Computed values

| Formula | Symmetry | Case | Theory | Remark | Formation energy [eV] |
|---|---|---|---|---|---|
| platinum disulphide (PtS₂) | - | neutral S vacancy in a sheet, 36-atom cell, S-rich | PET-OMAD-S (machine-learned potential) | - | 1.88 |
| tetragonal Al₂Ru₃TaTi₄ | P4mm | neutral Ru-on-Al antisite (next to 4 Al, 2 Ru and 8 Ti), 40-atom cell, from the pure elements | BEEF-vdW | doubtful: it includes the strain energy of another functional's geometry | -1.01 |
| trigonal InSbCl₆ | P312 | neutral interstitial O, 24-atom cell, from the pure elements | r²SCAN+D3(BJ)-ATM | doubtful: it includes the strain energy of another functional's geometry | 0.59 |
| trigonal GaTl₂LiF₆ | P-3m1 | neutral F vacancy, 30-atom cell, from the pure elements | r2SCAN | - | 5.61 |
| trigonal Cd₃SSe₂ | P3m1 | neutral Cd vacancy (site 6 of 6), 36-atom cell, from the pure elements | PET-MAD-S 1.6 (machine-learned potential) | - | 3.51 |
| trigonal Pt₂HfS₃Se₃ | P3m1 | neutral S-on-Pt antisite (next to 6 S), 36-atom cell, from the pure elements | r²SCAN+D3(BJ) | - | 2.97 |
| orthorhombic AgPd₂Sr₅ | Fmmm | neutral Ag vacancy, 32-atom cell, from the pure elements | HSE06 | doubtful: it includes the strain energy of another functional's geometry | 0.87 |
| monoclinic B₇P₄AsSb₂ | Cm | neutral Sb vacancy (site 1 of 2), 28-atom cell, from the pure elements | PET-OMat-S+D3(BJ) (machine-learned potential) | - | 3.98 |
| rhombohedral GeSi₁₁ | R3 | neutral Si-on-Ge antisite, 48-atom cell, Si-rich | r²SCAN+rVV10 | - | 0.15 |
| tetragonal BiIn₂Mg | P4/mmm | neutral Bi vacancy, 32-atom cell, from the pure elements | LDA | doubtful: it includes the strain energy of another functional's geometry | 1.20 |
| monoclinic HfCu₂Ba₂S₅ | C2/m | neutral S vacancy (next to 2 Cu), 30-atom cell, from the pure elements | PBEsol | doubtful | 3.29 |
| LaZnF5 | C2/c | neutral O interstitial, 28-atom cell, from the pure elements | vdW-DF-cx | doubtful: it includes the strain energy of another functional's geometry | 1.96 |